Calculated properties

AlH(CH3)2/Al3Ta(110) (Al termination, CH3O precoverage 8.6 nm⁻²), 1.4 nm² surface supercell; r2SCAN+rVV10//rev-vdW-DF2 (remark: the same calculation in rev-vdW-DF2 missed its lab check on clean surfaces; the surface itself rearranges; the layer rearranges into a higher form than its reference, and a lower one may exist; an adsorbed state may be short-lived; the layer has a lower arrangement that the search missed); adsorbate binding energy (negative = attractive): -0.44 eV
monoclinic HfO2 (space group P21/c), Lu on Hf's site, charge +1, spin 1, about C1 symmetry, nucleus: O with 2 Hf at 2.14 to 2.17 Å and 1 Lu at 2.35 Å, with the most spin; r2SCAN on HSE06 geometries (remark: a lower, rearranged state exists); CQ(¹⁷O): -12.0 MHz; atomic spin population (Voronoi partitioning): 0.679 electrons
decomposition of surface-bound CH3CH2I to surface-bound CH3CHI and H on Ru(0001) with 5.9 coadsorbed Cl atoms per nm², 1.02 nm² surface supercell; r2SCAN+rVV10//rev-vdW-DF2 (remark: the same calculation in rev-vdW-DF2 missed its lab check on clean surfaces' barriers; the barrier may be too high, as the path starts above the reactants' lowest state; the clean surface's value is doubtful); change in apparent activation energy relative to the clean surface, both measured from the gas phase: 1.18 eV
amorphous Al2O3 between TiN(001) electrodes, N atom (bonded to 1 H at 1.04 Å and 3 Ti at 2.14 to 2.16 Å; bonded to the added H; 4.2 Å into the electrode from the electrode's other outer plane) at interstitial H (3.6 Å into the electrode from the electrode's outer plane) in a stack; LAK ΔSCF on r2SCAN geometries (remark: atoms' shifts narrowly missed their lab check; one small model of the interface; the stack has a lower, rebuilt form); N 1s core-level shift (CLS) referenced to the same atom in the defect-free cell: 0.94 eV
H-covered InP(001), 2×2 reconstructed, reaction SiH4(g) + H* → SiH3* + H2(g) (exchange with a surface group; the molecule's H atom bonds to the surface group's H atom, and the rest of the molecule stays on the surface) at a surface P atom, dimers with one H each, 1.39 nm² simulation cell; ωB97M-V//r2SCAN+rVV10 (remark: not checked against measurements); Ea (relative to the adsorbed state): 1.84 eV; TS energy vs. separated reactants: 1.48 eV; reverse activation energy from the adsorbed products: 1.56 eV; ΔE‡_overall, largest rise from any state to a subsequent one, desorption step included: 1.84 eV
O interstitial in 2:1:1 (In:Ga:Zn) amorphous In-Ga-Zn oxide, at a site where it rests at charge 0 as a peroxide ion, with O bonded to In at 2.18 Å, Ga at 2.19 Å, In at 2.24 Å, and O bonded to In at 2.11 Å; HISS (remark: a learned potential made the glass; not checked against measurements, and a related check on crystals missed; a single hole may be bound too weakly; one site in one model; a lower form of another sort isn't counted); effective U of the defect: -1.77 eV
the reaction (Cp)* → CHCHCHCHCH* on Co/Si-terminated CoSi2(110); rev-vdW-DF2 (remark: this method missed its lab check); activation barrier relative to the adsorbed reactant: 0.83 eV
NH2/H-terminated GaN(10-10) (one NH2 on each surface Ga, one H on each surface N), band of the umbrella of CH3 bonded to Si (3 modes per cell) at the reacting site after the step N-H* + SiMe3(NMe2) → N-SiMe3* + HNMe2, 1.0 nm² supercell; rev-vdW-DF2 (remark: not checked against measurements; the product may have lower forms); out-of-plane IR intensity per cell: 15 km/mol
amorphous InGaO_x (In/Ga = 1/5), O atom (bonded to 1 In and 2 Ga; 3.62 Å from the defect) at interstitial H (charge -1; as H on metal; nearest metals In at 1.8 Å, In at 2.0 Å, Ga at 2.8 Å, Ga at 2.8 Å and In at 3.2 Å); r2SCAN (remark: not checked against measurements; a learned potential made the glass; usually not the lowest form at this charge; includes a lasting rearrangement of the glass; without the cell's charged background, about 0.2 eV higher per unit of positive charge; with the core hole its sign may differ); initial-state chemical shift of the O 1s binding energy from its mean in the defect-free film: 0.32 eV; O 1s BE shift (initial state only, same atom, defective minus pristine): 0.03 eV
amorphous In-Ga-Zn-O (In:Ga:Zn = 5:1:3), O atom (bonded to 2 In and 1 Ga; 3.52 Å from the defect) at two interstitial H from a split H2 (charge 0; as one H on metal and a hydroxyl; the metals nearest to either H are Zn at 1.7 Å, Zn at 2.0 Å, In at 2.5 Å, In at 2.6 Å and In at 2.6 Å); HSE06 on r2SCAN geometries (remark: such values missed their lab check; a learned potential made the glass); C_Q (e²qQ/h) of ¹⁷O: 4.48 MHz
the transition state of the gas-phase ligand exchange GaF3 + SiH2I2 → GaF2I + SiH2FI, singlet path; ωB97X-D3(BJ); forming Si–F bond length: 1.82 Å; Mayer bond index for the forming Si-F bond: 0.61
amorphous In-Ga-Zn oxide (In:Ga:Zn = 3:1:1), O atom (bonded to 1 In and 2 Ga; 3.77 Å from the defect) at interstitial H (charge -1; as a hydroxyl; nearest metals Ga at 2.5 Å, In at 2.6 Å, In at 2.7 Å, Zn at 2.8 Å and In at 2.8 Å); r2SCAN (remark: not checked against measurements; a learned potential made the glass; it may ionize in a larger cell; metals trap two of the electrons, and in HSE06 such forms are almost never as stable as charge +1; without the cell's charged background, about 0.2 eV higher per unit of positive charge; with the core hole its sign may differ); initial-state chemical shift of the O 1s binding energy from its mean in the defect-free film: -0.24 eV; O 1s BE shift (initial state only, same atom, defective minus pristine): 0.10 eV
hexagonal cadmium(II) selenide (CdSe) (space group P63mc), B4 structure, tensile axis ∥ [10-10], uniaxial stress state; PBEsol (remark: the same calculation in r2SCAN missed its lab check); ideal tensile strength σ_ideal at the first Cauchy stress maximum: 7.60 GPa
clean p(2×2)-reconstructed Ge(100) surface with asymmetric dimers, band of the N-C stretch of CH3 bonded to N (mixed with the C-C stretch of CH3 bonded to C; the 3rd highest in wavenumber of 3 such; 3 modes per cell) at the reacting site after the step Hf(NEtMe)4 → Hf(NEtMe)3* + NEtMe*, 1.3 nm² supercell; r2SCAN+rVV10 (remark: the product may have lower forms); mean bond distance of the stretching bonds: 1.471 Å; longitudinal Cartesian force constant between the bonded atoms: 17.8 eV/Å²; contribution of the assigned motion to the band: 51 %
hexagonal lanthanum(III) oxide (space group P-3m1), hydrogen at an interstitial site next to a silicon atom occupying a lanthanum lattice site, charge +1, spin 1/2, about C1 symmetry, nucleus: Si with 4 O at 1.64 to 1.67 Å, part of the defect, 4.07 Å from the atom with the most spin; DD-PBE0 on HSE06 geometries (remark: this charge is never the stable one; probably depends on the cell's size); atomic spin population (Voronoi partitioning): 0.003 electrons
surface reaction Al(C2H5)3(ads) + RuF5(ads) → Al(C2H5)3F(ads) + RuF4(ads) on Al/Ru-terminated RuAl(110); harmonic transition-state theory on RPBE//rev-vdW-DF2 (remark: further bonds break past the saddle); log10 k_fwd (s⁻¹ per site, unit coverages) at 200 °C: 5.2; log10 k_fwd (s⁻¹ per site, unit coverages) at 300 °C: 6.4; log10 k_fwd (s⁻¹ per site, unit coverages) at 400 °C: 7.2